DFT results

1. ordered In0.25Al0.75P in No. 215, antimony substituting for indium (Sb_In), alloy with ordered site occupancies: DD-RSH-CAM distance from the Sb atom to its nearest neighbour, P (charge -1) 2.57 Å, displacement of the Sb atom from the lattice site (charge -1) 0.86 Å